First-principles data

When the AuSn(10-10)/ZnGeAs<sub>2</sub>(101) interface is calculated with r²SCAN+rVV10 with HSE06 band edges (remark: this method failed a lab check: a barrier's change between two metals on one substrate), the φ<sub>Bn</sub> is 0.65 eV and the φ<sub>Bp</sub> is 0.37 eV.
When the Ni<sub>2</sub>Ga<sub>3</sub>/InAlAs<sub>2</sub>(001) interface is calculated with r²SCAN with HSE06 band edges (remark: this method failed its lab check), the φ<sub>Bn</sub> is 0.60 eV and the φ<sub>Bp</sub> is 0.76 eV.
When the YPb<sub>2</sub>/SiGe(110) interface is calculated with r²SCAN with HSE06 band edges (remark: this method failed its lab check), the φ<sub>Bn</sub> is 0.68 eV and the φ<sub>Bp</sub> is 0.35 eV.
We ran r²SCAN with HSE06 band edges on the La<sub>3</sub>In/GaAs(110) interface (remark: this method failed its lab check) and found that its φ<sub>Bn</sub> is 0.61 eV and its φ<sub>Bp</sub> is 0.61 eV.
When the β-W(100)/MgCN<sub>2</sub>(01-12) interface is calculated with r²SCAN+rVV10 with HSE06 band edges (remark: this method failed a lab check: a barrier's change between two metals on one substrate), the φ<sub>Bn</sub> is 1.86 eV and the φ<sub>Bp</sub> is 3.16 eV.
We ran r²SCAN+rVV10 with HSE06 band edges on the Pd<sub>3</sub>Sn(100)/MgF<sub>2</sub>(100) interface (remark: this method failed a lab check: a barrier's change between two metals on one substrate) and found that its φ<sub>Bn</sub> is 3.13 eV and its φ<sub>Bp</sub> is 6.51 eV.
When the Y<sub>2</sub>BiO<sub>2</sub>(001)/AgCoO<sub>2</sub>(10-12) interface is calculated with r²SCAN+rVV10 with HSE06 band edges (remark: this method failed a lab check: a barrier's change between two metals on one substrate), the φ<sub>Bn</sub> is 0.86 eV and the φ<sub>Bp</sub> is 1.93 eV.
When the RhPb<sub>2</sub>/Si(001) interface is calculated with r²SCAN with HSE06 band edges (remark: this method failed its lab check), the φ<sub>Bn</sub> is 0.66 eV and the φ<sub>Bp</sub> is 0.46 eV.
When P4/mmm MnPt(001) on P-421m BaTe3(001) is calculated with r²SCAN+rVV10 with HSE06 band edges (remark: this method failed a lab check: a barrier's change between two metals on one substrate), the φ<sub>Bn</sub> is 0.37 eV and the φ<sub>Bp</sub> is 1.01 eV.
We ran r²SCAN with HSE06 band edges on the Ni<sub>2</sub>B/ZnSe(001) interface (remark: this method failed its lab check) and found that its φ<sub>Bn</sub> is 1.38 eV and its φ<sub>Bp</sub> is 0.91 eV.
We ran r²SCAN+rVV10 with HSE06 band edges on the NbSb<sub>2</sub>(20-1)/AgAlTe<sub>2</sub>(110) interface (remark: this method failed a lab check: a barrier's change between two metals on one substrate) and found that its φ<sub>Bn</sub> is 1.31 eV and its φ<sub>Bp</sub> is 0.65 eV.
We ran r²SCAN with HSE06 band edges on the Pt<sub>7</sub>Cu/ZnO(0001) interface (remark: this method failed its lab check) and found that its φ<sub>Bn</sub> is 0.96 eV and its φ<sub>Bp</sub> is 1.54 eV.
When BaO-terminated BaSnO<sub>3</sub>(001) with a CuPd(110) overlayer is calculated with r²SCAN+rVV10 with HSE06 band edges, the φ<sub>Bn</sub> is 0.22 eV.
When the ZrB<sub>12</sub>/GaAs(110) interface is calculated with r²SCAN with HSE06 band edges (remark: this method failed its lab check), the φ<sub>Bn</sub> is 0.40 eV and the φ<sub>Bp</sub> is 0.83 eV.
We ran r²SCAN with HSE06 band edges on the TiCu<sub>2</sub>Al/CdTe(001) interface (remark: this method failed its lab check) and found that its φ<sub>Bn</sub> is 0.43 eV and its φ<sub>Bp</sub> is 0.81 eV.
When the YCu<sub>2</sub>/H-terminated diamond(111) interface is calculated with r²SCAN with HSE06 band edges (remark: this method failed its lab check), the φ<sub>Bn</sub> is 3.56 eV and the φ<sub>Bp</sub> is 1.74 eV.
We ran r²SCAN+rVV10 with HSE06 band edges on the TbHg(111)/BaTe<sub>3</sub>(100) interface (remark: this method failed a lab check: a barrier's change between two metals on one substrate; 4f levels left out) and found that its φ<sub>Bn</sub> is 0.00 eV and its φ<sub>Bp</sub> is 1.38 eV.
When the ScGe<sub>2</sub>(010)/Sb<sub>2</sub>S<sub>3</sub>(100) interface is calculated with r²SCAN+rVV10 with HSE06 band edges (remark: this method failed a lab check: a barrier's change between two metals on one substrate), the φ<sub>Bn</sub> is 0.17 eV and the φ<sub>Bp</sub> is 1.61 eV.
We ran r²SCAN+rVV10 with HSE06 band edges on Fm-3m ThP(100) on R-3m CuFeO2(01-12) (remark: this method failed a lab check: a barrier's change between two metals on one substrate) and found that its φ<sub>Bn</sub> is 0.64 eV and its φ<sub>Bp</sub> is 1.07 eV.
We ran r²SCAN+rVV10 with HSE06 band edges on the Hf(0001)/BaCu<sub>2</sub>O<sub>2</sub>(100) interface (remark: this method failed a lab check: a barrier's change between two metals on one substrate) and found that its φ<sub>Bn</sub> is 0.40 eV and its φ<sub>Bp</sub> is 2.19 eV.
When amorphous Hf0.8Pr0.2O1.63N0.18 on AlGaAs2 is calculated with r²SCAN with hybrid band edges (remark: a learned potential made the glass; this method failed its lab check; 4f levels left out), the barrier height for electrons going from the semiconductor to the insulator is 1.237 eV and the barrier height for holes going from the semiconductor to the insulator is 2.22 eV.
When the PdCoO<sub>2</sub>/diamond(111) interface is calculated with r²SCAN with HSE06 band edges (remark: this method failed its lab check), the φ<sub>Bn</sub> is 3.42 eV and the φ<sub>Bp</sub> is 1.87 eV.
We ran r²SCAN+rVV10 with HSE06 band edges on the Sb<sub>2</sub>Te(0001)/AlNbO<sub>4</sub>(001) interface (remark: this method failed a lab check: a barrier's change between two metals on one substrate) and found that its φ<sub>Bn</sub> is 0.82 eV and its φ<sub>Bp</sub> is 4.30 eV.
When zinc blende-type SiC(110) with a Tl(0001) overlayer is calculated with r²SCAN+rVV10 with HSE06 band edges, the φ<sub>Bn</sub> is 0.57 eV.